Calculated properties

formula & case & functional & remark & energy of the molecule beside the bond before it reacts (relative to the free gas and the empty glass) [eV] \\
\hline
a-GeS$_{2}$ & reaction S-S + HF → S-F + H-S of one molecule with one S-S bond, at one 2.02 Å bond picked for a low product and as typical, with the attacked S bonded to 1 S and 1 Ge, and the leaving S to 1 S and 1 Ge at an angle of 105° to the bond & PBE0-D3(BJ) on r2SCAN+rVV10 geometries & not checked against measurements; a learned potential made the glass & -0.31 \\